First-principles data

[HSE06+D3(BJ)] Hf₂ZrSnSe₈ (space group P3m1), +3.6% shear strain between [11-20] and [0001]: theoretical band gap Eg = 1.01 eV
[r2SCAN] Ni2GaAl (space group P63/mmc): theoretical band gap Eg = 0.00 eV
[HSE06] Al₄AsSb₃ (space group P3m1), -1.5% uniaxial strain along [0001]: theoretical band gap Eg = 0.89 eV
[revTPSS] VWCuPt (space group Pmmm): theoretical band gap Eg = 0.00 eV
[r2SCAN] ZnHfN₂ (space group R3̄m): theoretical band gap Eg = 1.92 eV
[HSE12s] magnesium cyanamide (MgCN₂) (space group R3̄m), +1% biaxial strain in the (11-20) plane: theoretical band gap Eg = 5.12 eV
[HISS+SOC] La₃Bi₆SbAs₂ (space group C2/m), +1% biaxial strain in the (010) plane: theoretical band gap Eg = 0.00 eV
[HSE06] rock-salt BaO (space group Fm-3m), +0.8% uniaxial strain along [001]: theoretical band gap Eg = 3.28 eV [expt.: unstrained BaO (rocksalt, Fm-3m): band gap 4.0 eV]
[HSE06] CSi₅ (space group Cmc2₁): theoretical band gap Eg = 0.00 eV
[LDA+SOC] TaFeNiAl (space group F-43m): theoretical band gap Eg = 0.00 eV
[HISS+SOC] wurtzite CdS (space group P63mc), -2.25% uniaxial strain along [1-100]: theoretical band gap Eg = 2.63 eV [expt.: unstrained CdS (P63mc): band gap 2.4 eV (295 K)]
[HSE06] Na₇LiTe₄ (space group P4̄3m): theoretical band gap Eg = 2.99 eV
[revPBE0] Ag₂Li₂SrP₂ (space group R3̄m), on the lattice of Na2Li2SrP2: theoretical band gap Eg = 1.33 eV
[LDA (VWN)] CoSn₄ (space group Ccce): theoretical band gap Eg = 0.00 eV
[DD-r2SCANH] Zr₂TiS₃H₃Cl₃ (space group Cm): theoretical band gap Eg = 2.60 eV
[HSE06+D3(BJ)] BiSbAlS4I (space group Cm): theoretical band gap Eg = 2.05 eV
[r2SCAN-L] CsAuC2 (space group P42/mmc): theoretical band gap Eg = 2.08 eV
[HSE06] Mo₂RuNi (space group Pmmm): theoretical band gap Eg = 0.00 eV
[HISS+SOC] NaBiHf₂O₆ (space group Imm2), +2% uniaxial strain along [001], other dimensions held: theoretical band gap Eg = 4.59 eV
[LDA] CaGa₂S₃Se (space group P1): theoretical band gap Eg = 2.53 eV
[HSE06] ZnSnO₂ (space group I4mm): theoretical band gap Eg = 2.31 eV
[OFR2] CaIrGe₂ (space group R3̄m), on the lattice of SrIrGe2: theoretical band gap Eg = 0.00 eV
[r2SCAN+SOC] MgRhPtAl (space group F4̄3m): theoretical band gap Eg = 0.00 eV
[OFR2] AlB2 (space group P6/mmm), -0.5% uniaxial strain along [0001]: theoretical band gap Eg = 0.00 eV
[M06-HF] ScAl₃N₄ (space group Amm2), +2% biaxial strain in the (010) plane, other dimensions held: theoretical band gap Eg = 9.62 eV
[N12] La₂ScCu (space group P4mm), on the lattice of La2ScAg: theoretical band gap Eg = 0.00 eV
[DD-RSH-CAM] InGaS₂Te (space group Cc): theoretical band gap Eg = 3.00 eV
[HISS] Ta₂PdSb₃ (space group P4̄m2): theoretical band gap Eg = 0.00 eV
[DD-PBE0] Cs₆OTe₂ (space group P3̄m1): theoretical band gap Eg = 3.27 eV
[HSE06] CsGaBr3 (space group P-1): theoretical band gap Eg = 4.05 eV
[HISS+SOC] Ti₂AuB₂ (space group Cmmm): theoretical band gap Eg = 0.00 eV
[rMS-RPBEl] La2AuZnAg2 (space group Cm): theoretical band gap Eg = 0.00 eV